Simulation summary

r2SCAN gives K2Ca(SeO3)2 (R-3m) a minimum selenium–oxygen bond distance d_min of 1.70 Å, a minimum calcium–oxygen bond distance d_min of 2.35 Å and a minimum potassium–oxygen bond distance d_min of 2.83 Å.
r2SCAN gives Al1 Pa1 Pt2 (P63/mmc) a minimum platinum–aluminum bond distance d_min of 2.64 Å and a minimum protactinium–platinum bond distance d_min of 2.95 Å.
r2SCAN gives Cu1 F6 Na2 (P21/c) a minimum copper–fluorine bond distance d_min of 1.76 Å and a minimum sodium–fluorine bond distance d_min of 2.30 Å.
r2SCAN+rVV10 gives As1 Cs3 (P63cm) a minimum cesium–arsenic bond distance d_min of 3.62 Å.
r2SCAN gives Fe2Ni3Rh3 (Pmmm) a first-neighbor distance r(Ni–Ni) of 2.54 Å, a minimum iron–rhodium bond distance d_min of 2.55 Å and a minimum nickel–rhodium bond distance d_min of 2.55 Å.
r2SCAN predicts that Ga5 Ni1 U1 (P4/mmm) has a minimum nickel–gallium bond distance d_min of 2.48 Å, a first-neighbor distance r(Ga–Ga) of 2.60 Å and a minimum uranium–gallium bond distance d_min of 2.97 Å.
r2SCAN gives NiCu12Zn3 (P4/mmm) a first-neighbor distance r(Cu–Cu) of 2.50 Å, a minimum nickel–copper bond distance d_min of 2.50 Å and a minimum copper–zinc bond distance d_min of 2.55 Å.
r2SCAN+rVV10 gives Mn1 Po4 Sn1 Tl2 (I-42m) a minimum manganese–polonium bond distance d_min of 2.86 Å, a minimum tin–polonium bond distance d_min of 2.88 Å and a first-neighbor distance r(Tl–Tl) of 3.58 Å.
r2SCAN predicts that CrRu3Si2 (P4/mmm) has a minimum ruthenium–silicon bond distance d_min of 2.46 Å and a minimum chromium–ruthenium bond distance d_min of 2.64 Å.
r2SCAN gives Co5 Mg1 Zr4 (P4/mmm) a minimum zirconium–cobalt bond distance d_min of 2.68 Å and a minimum magnesium–cobalt bond distance d_min of 2.77 Å.
r2SCAN+rVV10 gives RbPaS2 (R-3m) a minimum protactinium–sulfur bond distance d_min of 2.80 Å and a minimum rubidium–sulfur bond distance d_min of 3.28 Å.
r2SCAN+U predicts that Cs1 Np1 O8 V2 (C2/m) has a minimum vanadium–oxygen bond distance d_min of 1.61 Å, a minimum neptunium–oxygen bond distance d_min of 2.04 Å and a minimum cesium–oxygen bond distance d_min of 3.22 Å.